Simulation summary

crystal	space group	system	theory	result
Be9Mg2Ga	P-62m	-	LDA	D(E) averaged from about 0.4 eV below to about 0.4 eV above EF 0.156 states/eV per atom
TiMoAl6	C2/m	Sn at the Al position (SnAl) (next to 8 Al, 3 Mo and 1 Ti), on 1 of 18 sublattice sites	r2SCAN	D(E) averaged from about 0.4 eV below to about 0.4 eV above EF 0.296 states/eV per atom
Si4Ge3C	P-43m	neutral C-on-Si antisite, 64-atom cell	r2SCAN	D(E) averaged from about 0.4 eV below to about 0.4 eV above EF 0.066 states/eV per atom
HfMoN2	P-6m2	neutral Hf antisite on the Mo site (HfMo), 36 atoms per supercell	PBEsol	D(E) averaged from about 0.4 eV below to about 0.4 eV above EF 0.246 states/eV per atom
ZrTa2C3	P-3m1	B at the C position (BC) (next to 6 Ta), 16.7% B doping	PBEsol	D(E) averaged from about 0.4 eV below to about 0.4 eV above EF 0.276 states/eV per atom
B5AlSb6	P3m1	-	revPBE+D3(BJ)	D(E) averaged from about 0.4 eV below to about 0.4 eV above EF 0.102 states/eV per atom
Hf2Nb2C2PN	I4/mmm	neutral vacancy on the P sublattice (VP), 32 atoms per supercell	r2SCAN	D(E) averaged from about 0.4 eV below to about 0.4 eV above EF 0.372 states/eV per atom
Si13C3	Pm	neutral Cu interstitial (Cu_{i}), 32 atoms per supercell	PBE	D(E) averaged from about 0.4 eV below to about 0.4 eV above EF 0.140 states/eV per atom
Mo2RuIrO8	P2/m	-	r2SCAN	D(E) averaged from about 0.4 eV below to about 0.4 eV above EF 0.495 states/eV per atom
fcc Al	-	neutral Al self-interstitial (Al_{i}), 36 atoms per supercell	AM05	D(E) averaged from about 0.4 eV below to about 0.4 eV above EF 0.422 states/eV per atom
GaSnTe2	P4/mmm	neutral Sn vacancy, 32-atom cell	LDA	D(E) averaged from about 0.4 eV below to about 0.4 eV above EF 0.509 states/eV per atom
cuprostibite (Cu2Sb)	-	Au at the Cu position (AuCu) (9-fold site), on 1 of 16 sublattice sites	r2SCAN	D(E) averaged from about 0.4 eV below to about 0.4 eV above EF 0.286 states/eV per atom
ordered W0.5Mo0.5N	P3m1	neutral vacancy on the Mo sublattice (VMo) (site 1 of 2), 32 atoms per supercell	PBEsol	D(E) averaged from about 0.4 eV below to about 0.4 eV above EF 0.369 states/eV per atom
MoReSe4	Pmma	-	LDA	D(E) averaged from about 0.4 eV below to about 0.4 eV above EF 0.380 states/eV per atom
Ac3In	P6_3/mmc	-	r2SCAN	D(E) averaged from about 0.4 eV below to about 0.4 eV above EF 1.070 states/eV per atom
ordered Zr0.5Ti0.5Si	Pmc2_1	neutral vacancy on the Ti sublattice (VTi), 32 atoms per supercell	PBE	D(E) averaged from about 0.4 eV below to about 0.4 eV above EF 0.439 states/eV per atom
Zr2CN	P4/mmm	-	revPBE	D(E) averaged from about 0.4 eV below to about 0.4 eV above EF 0.239 states/eV per atom
ε-Ti2N	-	neutral O interstitial (O_{i}), 24 atoms per supercell	r2SCAN	D(E) averaged from about 0.4 eV below to about 0.4 eV above EF 0.470 states/eV per atom
TiNb2Al9	C2/m	-	r2SCAN	D(E) averaged from about 0.4 eV below to about 0.4 eV above EF 0.252 states/eV per atom
La2H5	I41/amd	F substituting for H (14-fold site), 10% F	WC	D(E) averaged from about 0.4 eV below to about 0.4 eV above EF 0.177 states/eV per atom
ScHf2Nb	Pmm2	-	rSCAN	D(E) averaged from about 0.4 eV below to about 0.4 eV above EF 0.895 states/eV per atom
PtNi2	Immm	neutral Pt antisite on the Ni site (PtNi), 27 atoms per supercell	PBEsol	D(E) averaged from about 0.4 eV below to about 0.4 eV above EF 1.405 states/eV per atom; electron spin polarization in an energy window around EF -50.21 %; largest atomic spin magnetic moment 0.782 Bohr magnetons
ZrHfCN	R3m	-	LDA	D(E) averaged from about 0.4 eV below to about 0.4 eV above EF 0.243 states/eV per atom
SnGe	P63mc	Ga substituting for Sn, 1 in 18	r2SCAN	D(E) averaged from about 0.4 eV below to about 0.4 eV above EF 0.102 states/eV per atom